DFT results

compound; case; theory; remark; segregation energy from a substitutional site in bulk NiAl (negative if bound) [eV]
Mn-for-Al substitution at the Σ5 (210)[001] symmetric tilt grain boundary in NiAl of CsCl type; substitutional at the most compressed Al site, one solute per 0.73 nm²; r2SCAN; not checked against measurements; 0.01